Computed values

With DFT (PBEsol), we obtain for a neutral Li interstitial in HfZrO4 (Pmma) (24-atom cell) (remark: doubtful: the moment doesn't fit the electron count, so bands are partly filled on this k-mesh) a net spin moment of the cell of 0.665 μB and a largest spin moment on one atom of 0.024 μB.
Calculations on a sheet of CdMnCl4 (C2/m) (2 layers) with LDA+U (remark: doubtful) yield a hole mass (harmonic mean over directions) of 1.104 m_e.
With DFT-LDA, we obtain for the (11-20) surface of RuIr (R-3m, No. 166) (slab thickness = 5.4 Å) a density of states within about 0.2 eV of the Fermi level of 1.228 states/eV per atom.
With DFT (PBEsol), we obtain for the (11-20) surface of ordered In0.5Al0.5N (P3m1, No. 156) (slab thickness = 6.6 Å) an ionization potential of 5.43 eV.
With DFT-LDA, we obtain for the (111) surface of L12 TiZn3 (Pm-3m, No. 221) (slab thickness = 11.1 Å) (remark: doubtful: it includes the strain energy of another functional's geometry) a surface energy of 1.77 J/m2.
Calculations on TaCo2Ag (P4/mmm) with DFT (PBE) yield a density of states within about 0.4 eV of the Fermi level of 0.412 states/eV per atom.
Calculations on a sheet of GaSe (P-6m2) (2 layers) with PBE+D3(BJ) yield a mean distance to the nearest neighbour of 2.468 Å, a height between the outermost atoms of 12.79 Å and a mean spacing of the layers of 7.961 Å.
Calculations on the (11-20) surface of InGaZnO4 (R3m) (8.4 Å film) with PBE+D3 (remark: doubtful: it includes the strain energy of another functional's geometry) yield a surface energy of 1.35 J/m2.
With DFT (PBEsol), we obtain for ZrN (P63/mmc, No. 194) (remark: doubtful) a mean Fermi velocity of 4.636 10⁵ m/s.
Calculations on LiVF3 (R3c) with PET-OMat-S (machine-learned potential) yield a volume of 11.6 Å³/atom.
With DFT (PBE), we obtain for As incorporated on the Ge sublattice (As_Ge) in Zr2Ge2PCl (P4mm, No. 99) (1 out of 8) a lattice constant a of 3.706 Å, a lattice constant c of 8.080 Å, a mean distance from the doped site to its 8 nearest neighbours of 2.763 Å and a change in volume per atom of 0.310 %.
Calculations on the (001) surface of Fe (Fm-3m, No. 225) (slab thickness = 11.9 Å) with PET-MAD-S 1.6 (machine-learned potential) yield a surface energy of 3.63 J/m2. When Fe (Im-3m) is measured, the mean surface energy is 2.1 J/m² (generally measured just below the melting point).
With HSE06 hybrid DFT, we obtain for the (0001) surface of hexagonal GeO2 (slab thickness = 5.7 Å) a calculated band gap of 3.52 eV. As measured, bulk GeO2 (hexagonal, quartz type, P3121) has a band gap of 6.6 eV.
Calculations on As substituting for S (site 2 of 2) in In3GaSe2S2 (P3m1) (1 in 8) with PBE+D3(BJ) (remark: doubtful: the moment doesn't fit the electron count, so bands are partly filled on this k-mesh) yield a calculated widest gap near the Fermi level of 0.200 eV and a calculated gap between filled and empty levels of 0.000 eV.
With rev-vdW-DF2, we obtain for a neutral Zn vacancy (V_Zn) (site 1 of 3) in Zn3GeO4 (R3m, No. 160) (32 atoms per supercell) (remark: doubtful: the cells may differ in a second way, such as a distortion that only some of them made, so their differences needn't come from the stated change) a largest shift of a host atom of 1.809 Å.
With DFT (PBEsol), we obtain for substitutional Sb (Sb_Ge) in diamond-cubic Ge (1 out of 32) a lattice constant a of 5.729 Å, a mean distance from the doped site to its 4 nearest neighbours of 2.650 Å and a change in volume per atom of 2.210 %.
With DFT (PBE), we obtain for the (010) surface of monoclinic HfO2 (slab thickness = 5.2 Å) an electron affinity of 2.06 eV. Experiment gives HfO2 (phase not stated) an electron affinity of 2.5 eV.
Calculations on TiRhCu2Al8 (P422, No. 89) with DFT (PBE) yield a density of states within about 0.4 eV of the Fermi level of 0.481 states/eV per atom.
Calculations on a neutral Ga vacancy (V_Ga) (site 2 of 3) in ordered Ga0.75Al0.25N (Cm, No. 8) (32 atoms per supercell) with DFT (PBEsol) (remark: doubtful) yield a calculated widest gap near the Fermi level of 1.132 eV. Experiment gives Ga0.75Al0.25N (alloy, amorphous) an optical gap of 4.1 eV (film, from transmission cutoff near 300 nm, UV-visible transmission).
With PBE+D3(BJ), we obtain for Bi incorporated on the Te sublattice (Bi_Te) (next to 3 V) in WVS2Te2 (P3m1, No. 156) (1 out of 8) a density of states within about 0.4 eV of the Fermi level of 0.369 states/eV per atom, a spin polarisation near the Fermi level of -18.98 %, a net spin moment of the cell of 3.793 μB and a largest spin moment on one atom of 0.926 μB.
With DFT (PBE), we obtain for a two-dimensional (2D) nanosheet of VCrBr5Cl (remark: doubtful) an ionization potential of 5.59 eV.
With r2SCAN meta-GGA, we obtain for ordered Hg0.25Mg0.75S0.5Se0.5 (P3m1, No. 156) a calculated smallest direct gap of 1.540 eV.
With GFN1-xTB (tight binding), we obtain for ordered Si2.5Ge1.5C (R3m, No. 160) a density of states within about 0.4 eV of the Fermi level of 0.090 states/eV per atom.
With AM05, we obtain for a neutral Al antisite on the Mo site (Al_Mo) in MoAl5 (P6322, No. 182) (48 atoms per supercell) a density of states within about 0.4 eV of the Fermi level of 0.282 states/eV per atom.
Calculations on Ta2Si3C5 (I-4m2, No. 119) with r2SCAN meta-GGA yield a density of states within about 0.4 eV of the Fermi level of 0.391 states/eV per atom.
Calculations on the (11-20) surface of CoNiSi4 (R-3m) (5.7 Å film) with DFT (PBEsol) yield a mean distance to the nearest neighbour of 2.296 Å, a distance between the film's outermost nuclei of 3.831 Å and a shortest distance between two atoms of 2.279 Å.
With DFT (PBE), we obtain for P incorporated on the Si sublattice (P_Si) (next to 2 Ge and 2 Si) in GeSi5 (Imm2, No. 44) (1 out of 25) a substitution energy of 0.27 eV.
With DFT (PBEsol), we obtain for a (100) film of TaAl3 (about 8 Å thick, with Pd for the outermost Al) a work function of 4.39 eV.
With r2SCAN meta-GGA, we obtain for the (100) surface of LaNi2Ge2 (I4/mmm, No. 139) (slab thickness = 6.2 Å) a surface energy of 1.41 J/m2.
Calculations on Au2HgSiTe4 (I-42m, No. 121) with DFT-LDA yield a density of 8.019 g/cm³, a mean distance to the nearest neighbour of 2.610 Å, a lattice constant a of 6.236 Å, a lattice constant c of 12.07 Å and a mean distance from Au to its 4 nearest neighbours of 2.667 Å.
With r2SCAN+rVV10, we obtain for a neutral Zr-on-Pb antisite (5-fold site) in Pb3ZrTi2O9 (Cm) (30-atom cell, from the pure elements) a formation energy of -2.05 eV.
Calculations on Ni2InSb (Pmn21, No. 31) with SevenNet-0 (machine-learned potential) yield a bulk modulus of 107 GPa.